Simulation summary

D022 NbPd3 (space group I4/mmm) / DFT (PBE) / D(E) averaged from about 0.4 eV below to about 0.4 eV above EF: 0.525 states/eV per atom
Br2Cu3O4Sr2 (space group #139), -1% uniaxial strain along [001] / DFT (PBEsol) / D(E) averaged from about 0.4 eV below to about 0.4 eV above EF: 0.251 states/eV per atom / spin polarization around the Fermi energy: 9.92 % / largest on-site spin moment: 0.460 Bohr magnetons / ΔE vs. the undeformed cell: 0.312 meV/atom / σ (uniaxial, tension positive): -0.403 GPa
Al2C4Ti3W3 (space group #156) / DFT (LDA) / D(E) averaged from about 0.4 eV below to about 0.4 eV above EF: 0.378 states/eV per atom
Mo3S8Sn (space group #25) / GFN1-xTB (tight binding) (remark: doubtful: it relaxed to a cell whose proportions differ from the given one's by over 8%) / D(E) averaged from about 0.4 eV below to about 0.4 eV above EF: 0.178 states/eV per atom
Al10NbW (space group #149), +2% biaxial strain in the (0001) plane / DFT (PBE) (remark: doubtful) / D(E) averaged from about 0.4 eV below to about 0.4 eV above EF: 0.314 states/eV per atom
tantalum carbide (space group #156), at 2 GPa / DFT (PBE) / D(E) averaged from about 0.4 eV below to about 0.4 eV above EF: 0.393 states/eV per atom
ordered NbWS0.5Se3.5 (space group #156), at 2 GPa / r2SCAN+D3(BJ) / D(E) averaged from about 0.4 eV below to about 0.4 eV above EF: 0.359 states/eV per atom
C3MoTa2 (space group #12), +1.5% uniaxial strain along [001] / optB88-vdW / D(E) averaged from about 0.4 eV below to about 0.4 eV above EF: 0.408 states/eV per atom